tetragonal KNi2Ge2 (I4/mmm, No. 139) / r²SCAN+rVV10 / E_f: -0.2 eV atom⁻¹